Formula & System & Theory & Remark & ΔH(298 K) of reaction [eV] \\
\hline
reaction Ni(tmeda)Cl2(g) + SiH4(g) → Ni(s) + tmeda(g) + SiCl2(g) + 2 H2(g) & tmeda: tetramethylethylenediamine & ωB97M(2) with measured sublimation enthalpies & the same calculation in ωB97M-V missed its lab check & 1.42 \\